Formula; Symmetry; System; Theory; Result
ZnGeCl₆; -; V(Zn)⁰ defect in a sheet, 32 atoms/cell; HSE03; CBM depth below vacuum 8.0 eV
AlBNAs; P6̄m2; -; DFT-LDA; V/N 15 A^3/atom
trigonal strontium digermanide; -; V(Sr)⁰ defect, 27 atoms/cell; GGA-PBEsol; "average nearest-neighbor outward relaxation at the defect site -0.022 angstrom; maximum host-atom displacement 0.056 angstrom"
AlBP2; P-4m2; -; GW (G₀W₀@PBE); calculated energy gap 1.3 eV
gallium antimonide (GaSb); -; Ge(Ga) defect, Ge doping level: 6.25%; WC; calculated E_LUMO − E_HOMO 0.000 eV
tantala (Ta₂O₅); Pmmn; (010) surface, t_film = 19.7 Å; PET-MAD-S 1.6 (machine-learned potential); E_surf 0.8 J m⁻²
ordered Ga₀.₈Al₀.₂P; R3m; (112̄0) surface, t_film = 7.7 Å; PET-OMAD-S (machine-learned potential); E_surf 0.9 J m⁻²
ordered Mg₀.₂Zn₀.₈O; Cm; V(O)⁰ defect (site 2 of 5), 30 atoms/cell; GGA-PBE; "average nearest-neighbor outward relaxation at the defect site -0.097 angstrom; maximum host-atom displacement 0.256 angstrom"